formula, symmetry, system, method, remark, result
triclinic TaTiSbO6, "P-1, #2", "gap: HSE06, wavelength: 365, pitch: 164, height: 292", an index that was given by hand, with an index that was given by hand, efficiency of a flat lens's zone at 365 nm 90.4 %; film's refractive index n at 365 nm 2.80; film's extinction coefficient k at 365 nm 0.00
monoclinic Tl4Si5O12, "C2/c, #15", -, "Meep, on r2SCAN with the gap of HSE06", -, efficiency of a flat lens's zone at 365 nm 51.7 %
monoclinic perovskite ScBiO3, -, "gap: G0W0, wavelength: 365, pitch: 164, height: 292", "Meep, on r2SCAN with the gap of G0W0 from r2SCAN", -, efficiency of a flat lens's zone at 365 nm 82.5 %
Mg2Sn2AsP3, C2, -, "Meep, on r2SCAN with the gap of HSE06", -, efficiency of a flat lens's zone at 365 nm 12.2 %
monoclinic ZrPbO4, "P2/c, #13", -, "Meep, on r2SCAN+rVV10 with the gap of HSE06", -, efficiency of a flat lens's zone at 365 nm 85.6 %
triclinic ZrCaGeO5, "P-1, #2", -, "Meep, on r2SCAN with the gap of HSE06", -, efficiency of a flat lens's zone at 365 nm 45.9 %
ScAlO3 perovskite, Pnma, -, "Meep, on r2SCAN with the gap of HSE06", -, efficiency of a flat lens's zone at 365 nm 53.5 %
monoclinic Hf3Ca2O8, "C2/m, #12", -, "Meep, on r2SCAN with the gap of HSE06", -, efficiency of a flat lens's zone at 365 nm 48.5 %
cubic Sc2ZnO4, "Fd-3m, #227", -, "Meep, on r2SCAN with the gap of HSE06", -, efficiency of a flat lens's zone at 365 nm 57.9 %
triclinic Hf3Sr2O8, "P-1, #2", -, "Meep, on r2SCAN with the gap of HSE06", -, efficiency of a flat lens's zone at 365 nm 57 %
trigonal MgSr2BaSi2O8, "P-3m1, #164", -, "Meep, on r2SCAN with the gap of HSE06", -, efficiency of a flat lens's zone at 365 nm 34.7 %